Calculations on an ordered monolayer of the carboxylic acid C19H38O2 (R-COOH → RCOO* + ½ H2, R = octadecyl) on bare Ru(0001) (3.97 molecules per nm², 1 per cell) with rev-vdW-DF2 (remark: this kind of calculation missed its lab check) yield a d_SAM (top uncoated-surface atom to top adsorbate atom, excl. H) of 18.8 Å. Calculations on the As-F pair (As_Ge–F_O) in rutile GeO2 (space group P42/mnm) (charge +1, spin 1/2, about Cs symmetry, nucleus: Ge with 6 O at 1.84 to 1.93 Å, 2.84 Å from the atom with the most spin) with r2SCAN on HSE06 geometries (remark: this charge is never the stable one; the isotropic part lacks core polarization) yield an a_iso(⁷³Ge) of -18.4 MHz and a uniaxial part (A∥ − A_iso)/2 of the Ge-73 hyperfine tensor of -0.14 MHz. Calculations on the Sc-Ta pair (Sc_Zr–Ta_Zr) in monoclinic ZrO2 (-1 charge state, S = 1/2, symmetry close to C1) with r2SCAN on HSE06 geometries yield a net spin magnetization summed over all O sites of 0.24 electrons, a net spin magnetization summed over all Sc sites of 0.00 electrons, a net spin magnetization summed over all Ta sites of 0.59 electrons and a net spin magnetization summed over all Zr sites of 0.17 electrons. Calculations on Zn2SnO4 (P4122), with 6.25% of Zn replaced by Ta (1.5 × 10^21 cm^-3) (dopants: neutral and periodic, site neighbors: 6 O, lattice: undoped r2SCAN, site symmetry: 1, SOC: off) with TASK on r2SCAN geometries (remark: not checked against measurements; its carriers are neither clearly free nor bound) yield a computed mean energy of the 2nd-lowest spin-minority impurity band within the band gap above the VB edge of 2.09 eV, a computed bottom of the second-lowest minority-spin impurity band in the gap above the valence band edge of 1.82 eV, a computed upper edge of the second-lowest minority-channel impurity band within the gap, above the valence-band edge of 2.17 eV, a fractional occupancy of the second-lowest impurity band in the band gap, minority spin of 100 %, a share of the second-lowest minority-spin impurity band in the gap residing on Ta of 6 % and a contribution of the neighbors of Ta to the second-lowest minority-spin impurity band in the gap of 30 %. With r²SCAN, we obtain for F migration by the interstitial mechanism in RuO2 (space group P42/mnm) (at the highest saddle for diffusion along [001], F next to 2 Ru and 6 O) (remark: run without spin, though r2SCAN would give the crystal moments) a Bader charge on F of -0.60 e and a volume of the F atom's Bader basin of 8.3 Å^3. Calculations on the C-Ge pair (C_Si–Ge_Si) in β-Si3N4 (space group P63/m) (-1 charge state, S = 1/2, symmetry close to C1) with r2SCAN on HSE06 geometries yield a net spin magnetization summed over all C sites of 0.62 electrons, a net spin magnetization summed over all Ge sites of 0.05 electrons, a net spin magnetization summed over all N sites of 0.20 electrons and a net spin magnetization summed over all Si sites of 0.13 electrons. With PBE0-D3(BJ)/SMD//B3LYP-D4, we obtain for aqueous Si–N cleavage of the Si(NH2)(OH)2-N(SiH3)2 cluster model of SiN_x with water as the reactant and NH3 as the promoter (3 additional explicit water molecules, 1 M etchant, associative mechanism) (remark: this method missed its lab check) a G_rel of the reactant complex (RC) at 25 °C, with the infinitely separated reactants set to zero of 4.7 kJ/mol, a Gibbs free energy of the first transition state (Si-O bond formation and H transfer) relative to the separated reactants at 25 °C of 51.7 kJ/mol, a relative free energy ΔG of the adduct IM1 at 25 °C (separated reactants taken as zero) of 49.2 kJ/mol, a relative free energy of the second transition structure (H transfer) at 25 °C, with the sum of the isolated reactants set to zero of 56.4 kJ/mol, a ΔG of the second intermediate vs. separated reactants (adduct, 25 °C) of 7.3 kJ/mol and a Gibbs free energy change for forming the third intermediate (adduct) from the isolated reactants at 25 °C of 56.1 kJ/mol. With PBEsol ΔSCF on r2SCAN geometries, we obtain for the Hf-Zr pair (Hf_La–Zr_La) in hexagonal La2O3 (space group P-3m1) (charge 0, on the O site with 4 La at 2.37 to 2.45 Å, atom: Hf with 6 O at 2.08 to 2.17 Å, part of the defect) (remark: such values missed their lab check, which had only other elements; the frozen core may make Hf's shifts 10 to 20% too large) a ΔE_B(Hf 4f) relative to Hf_La (q = +1) of -0.43 eV. With rev-vdW-DF2//r2SCAN+rVV10, we obtain for the reaction F(g) → F(surface) on clean Rh(100) surface after uptake of 7.0 F atoms/nm² (1.15 nm² slab cell) (remark: r2SCAN+rVV10 missed its lab check) a mean ΔE_rxn from zero up to this coverage of -3.98 eV. With PW6B95-D3(BJ)//ωB97X-D3(BJ), we obtain for the entrance-channel complex of the gas-phase Ta(CH3)3Cl2 + HCl → Ta(CH3)2Cl3 + CH4 protolysis (multiplicity = 1) (remark: not checked against measurements) a relative enthalpy ΔH at 298 K (isolated reactants taken as zero) of -12.1 kJ/mol. Calculations on an O atom (bonded to 1 In and 2 Zn; to 2 In and 2 Zn without the defect; 2.03 Å from the defect) at an O vacancy (charge +2; the missing O was bonded to 2 In and 2 Zn; nearest metals In at 2.4 Å, In at 2.5 Å, Zn at 2.6 Å, Zn at 2.6 Å and Zn at 3.4 Å) in a-InZnO (In:Zn = 1:5) with LAK on r2SCAN geometries (remark: such values missed their lab check; a learned potential made the glass) yield a NQCC C_Q for ¹⁷O of -2.82 MHz. Calculations on Ni on the Nb site (Ni_Nb) in rhombohedral LiNbO3 (space group R3c) with HSE06 yield a distance between Ni and its nearest neighbor O in the +2 charge state of 1.78 Å, a Δr(Ni) from the lattice site, q = +2 of 0.57 Å, a distance between Ni and its nearest neighbor O in the +1 charge state of 1.82 Å, a Δr(Ni) from the lattice site, q = +1 of 0.59 Å, a distance between Ni and its nearest neighbor O in the -3 charge state of 2.04 Å and a Δr(Ni) from the lattice site, q = -3 of 0.11 Å. With HSE06 on r2SCAN geometries, we obtain for an O atom (bonded to 2 Ga and 1 Zn; 3.44 Å from the defect) at interstitial H (charge -1; as a hydroxyl; nearest metals Ga at 2.4 Å, Zn at 2.5 Å, Zn at 2.6 Å, Zn at 2.6 Å and Ga at 2.7 Å) in a-GaZnO (Ga:Zn = 2:1) (remark: such values missed their lab check; a learned potential made the glass; metals trap two of the electrons; includes a lasting rearrangement of the glass) a NQCC C_Q for ¹⁷O of 5.43 MHz. Calculations on the reaction Hf(OCH3)2* + 2 F* → Hf vacancy + HfF2(OCH3)2(g) at a top Hf atom (originally bonded to 6 F) on HfF4(-111) (1.78 nm² slab cell) with HSE06-D3(BJ)//r2SCAN+rVV10 (remark: not checked against measurements; a state may be metastable) yield an energy to desorb the etch product of 3.28 eV. Calculations on an adsorbed Hf monomer on clean θ-TaN(0001) (Ta-terminated) with transition-state theory on rev-vdW-DF2 (remark: the same calculation in r2SCAN+rVV10 missed its lab check on barriers) yield a hopping rate per path in the easiest direction at 25 °C of 3.6e+08 s⁻¹, a hopping rate per path in the easiest direction at 100 °C of 2e+09 s⁻¹, a hopping rate per path in the easiest direction at 250 °C of 1.4e+10 s⁻¹ and a hopping rate per path in the easiest direction at 400 °C of 4e+10 s⁻¹. With one-shot HSE06 on r2SCAN+rVV10 orbitals and geometries, we obtain for a free-standing (112) film of 8 cation layers cut from tetragonal (P42/nmc) Hf0.5Zr0.5O2 (indexed on a 3.6 × 3.6 × 5.2 Å cell, Hf and Zr in alternate planes, with 1 × (O replaced by 2 F) on each face per 37 Å² cell) (remark: not checked against measurements; it may have no barrier to the lower form; rough, as the bare film leaves this phase; only metastable) an E_sub per substitution of 2 F for one O on the pristine slab, using HF and producing H2O (negative when energetically favoured) of -2.720 eV. With PBEsol on HSE06 geometries, we obtain for the Sc-N pair (Sc_Ga–N_i) in wurtzite GaN (space group P63mc) (charge 0, spin 1/2, about C1 symmetry, nucleus: Sc with 5 N at 2.01 to 2.16 Å, part of the defect, 2.01 Å from the atom with the most spin) an integrated spin magnetization in the atom's Voronoi volume of 0.001 electrons. With RPBE on r2SCAN geometries, we obtain for one impact of a neutral 25 eV Ar atom on initially bare Si(100), with buckled dimers (p(2×2)), after adding 8.5 F per nm² (incident along the normal, on a line that passes 0.78 Å from F 1.4 Å above the top and 0.24 Å from Si 0.1 Å below the top, slab at 0 K, at the moment of the greatest force on the projectile) (remark: not checked against measurements; one trajectory, not a mean) a potential energy with respect to the substrate at rest and the projectile at infinite separation of 7.71 eV. Calculations on the reaction cyclo[CH2CH2CH2CHCHCH]* → chd* + H* on Ir(100) (chd: 1,3-cyclohexadiene) with rev-vdW-DF2 yield a carbon-hydrogen distance in the activated complex (bond being broken) of 1.42 Å, a ν_imag of the transition state (magnitude, slab frozen) of 676 cm⁻¹, a total net Bader charge of the adsorbed species in the TS geometry of -0.07 e and a ΔZPE‡ (forward) of -0.12 eV. With LC-ωPBE + transition-state theory with a kT/h prefactor, we obtain for a Si dangling bond (backed by two Si and one Ge, a model of the Pb1 centre) near the interface of SiO2 on Si0.75Ge0.25(001) strained to Si (1.0 Å into the Si0.75Ge0.25 from interface 1, total charge 0, reaction: Si• + NH3 → Si-NH2 + H) (remark: one path at one site in one model; the bonds that change differ from those named; the released atom ends up bonded, not free; not checked against measurements) a base-10 logarithm of the zero-point-corrected forward rate in s⁻¹ at 125 °C of -8.5 and a base-10 logarithm of the zero-point-corrected forward rate in s⁻¹ at 400 °C of 0.5. With HSE06, we obtain for Sc on the Si site complexed with vanadium on the Si site in 4H-SiC (kk configuration on Si sites, total magnetic moment 1 μ_B for q = +1 and 0 μ_B for q = 0, metastable configuration for q = 0) (remark: such values missed their lab check) an energy released on relaxing charge state +1 from the equilibrium geometry of charge state 0 to its own of 0.34 eV, a S (q = +1, from the q = 0 geometry) of 6.0, an energy of the effective phonon mode at charge +1, 1D configuration coordinate for the +1/0 transition of 48 meV, an energy released on relaxing charge state 0 from the equilibrium geometry of charge state +1 to its own of 0.45 eV, a S (q = 0, from the q = +1 geometry) of 7.7 and an energy of the effective phonon mode at charge 0, 1D configuration coordinate for the +1/0 transition of 52 meV. Calculations on the breaking of the Si-N bond of the SiN_x model cluster SiF3-NHSiH3 by the H3PO4/H3O⁺ pair in water (explicit solvation by 3 extra waters, 1 molar etchant in preassociated form, associative channel) with ωB97M-V/C-PCM//B3LYP-D4 (remark: this method missed its lab check) yield a Gibbs energy ΔG of the fourth TS (silicon–nitrogen bond cleavage and hydrogen transfer) relative to the separate reactants at 25 °C of 39.8 kJ/mol and a ΔG_PC relative to isolated reactants (T = 25 °C) of -26.7 kJ/mol. Calculations on the Cu interstitial (Cu_i) in sphalerite (ZnS) with DD-RSH-CAM yield a distance between Cu and its nearest neighbor S in the +1 charge state of 2.35 Å. Calculations on BaZrO3 perovskite with 2 Na on Ba sites and 1 oxygen vacancy per 8 f.u. (lowest-energy ordering among those sampled, stress-free, SG Pmm2, pseudocubic lattice parameters a ≤ b ≤ c, single domain at 0 K under clamped (fixed-strain) conditions) with PBEsol (remark: the same calculation in r2SCAN+rVV10 missed its lab check; a very soft mode makes the permittivity uncertain along one axis; the cell is polar, so this may be a frozen ferroelectric's response) yield a ⟨ε_s⟩ of 49.0, a static k-value in the a direction of 44.4, a static permittivity ε_b of 52.8 and a static dielectric constant along c of 49.7.